First-principles data

Calculations on a film of F-43m BeSe(110) on Fm-3m PbSe(110), coincidence cell 2 with r²SCAN+rVV10 yield a W_sep of 0.319 J m-2, a d_min (film–substrate) of 2.28 Å and an interface dipole Δ of 0.492 eV.
With r²SCAN+rVV10, we obtain for a film of I41/amd Sn(101) on P-3m1 HfTe2(0001) a W_sep of 0.438 J m-2, a d_min (film–substrate) of 3.28 Å and a contact potential difference of -0.764 eV.
With r²SCAN+rVV10, we obtain for a film of I23 Bi12GeO20(100) on R-3m BaSiF6(10-10) a W_sep of 0.406 J m-2, a d_min (film–substrate) of 2.66 Å and an interface dipole Δ of -0.338 eV.
With r²SCAN+rVV10, we obtain for a film of Im-3m Na(100) on Fm-3m VN(100) a W_sep of 0.768 J m-2, a d_min (film–substrate) of 2.40 Å and a contact potential difference of -1.17 eV.
With r²SCAN+rVV10, we obtain for a film of Pm-3m PrMg(100) on Im-3m Fe(100), coincidence cell 2 a W_sep of 2.18 J m-2, a d_min (film–substrate) of 2.69 Å and a contact potential difference of -0.203 eV.
With r²SCAN+rVV10, we obtain for a film of P6/mmm NdGa2(10-11) on F-43m CdS(110) (remark: this method failed a lab check: work of separation) a W_sep of 1.36 J m-2.
Calculations on Fd-3m PrMg2(110) on P4/mbm Mo3B2(201) with r²SCAN+rVV10 yield a W_sep of 3.08 J m-2, a d_min (film–substrate) of 2.30 Å and a contact potential difference of -1.19 eV.
Calculations on a film of Pnnm FeSe2(101) on Fm-3m MgO(100) with r²SCAN+rVV10 yield a W_sep of 0.432 J m-2, a d_min (film–substrate) of 3.00 Å and an interface dipole Δ of 0.323 eV.
Calculations on double-layer TaFeTe3 with r²SCAN+rVV10 (remark: this method failed a lab check: work of separation) yield a work of separation W_sep of 0.338 J m-2.
Calculations on a film of F-43m ZnS(110) on Pnnm RuAs2(001), coincidence cell 2 with r²SCAN+rVV10 yield a W_sep of 1.01 J m-2, a d_min (film–substrate) of 2.31 Å and an interface dipole Δ of 0.409 eV.
Calculations on a film of Fm-3m Cs2PtCl6(111) on P4/ncc Sr3SiO5(101) with r²SCAN+rVV10 yield a W_sep of 0.622 J m-2, a d_min (film–substrate) of 2.67 Å and an interface dipole Δ of 0.0150 eV.
With r²SCAN+rVV10, we obtain for Fm-3m LaBi(100) on Pnma BaCl2(100) (remark: this method failed a lab check: work of separation) a W_sep of 0.813 J m-2.
With r²SCAN+rVV10, we obtain for a film of Pnma PdGe(111) on R-3m Y2C(0001) a W_sep of 2.93 J m-2, a d_min (film–substrate) of 2.67 Å and a contact potential difference of 0.465 eV.
With r²SCAN+rVV10, we obtain for Pna21 MgSiN2(010) on F-43m BeS(110) a W_sep of 0.846 J m-2, a d_min (film–substrate) of 1.64 Å and an interface dipole Δ of -0.522 eV.
With r²SCAN+rVV10, we obtain for P-62m CaAgP(10-10) on P-3m1 MgCl2(0001) a W_sep of 0.256 J m-2, a d_min (film–substrate) of 3.09 Å and an interface dipole Δ of 0.670 eV.
Calculations on a film of R-3m PtCoO2(01-12) on P63/mmc Mg(10-10), coincidence cell 3 with r²SCAN+rVV10 yield a W_sep of 2.50 J m-2, a d_min (film–substrate) of 2.01 Å and a contact potential difference of 1.45 eV.